With PBE0, we obtain for Cs6YSc2As3Se3 in P-62m (remark: doubtful: it includes the strain energy of another functional's geometry) a formation energy referenced to the P-6m2 phases of Cs2YAsSe and Cs2ScAsSe of -2.802 meV per atom.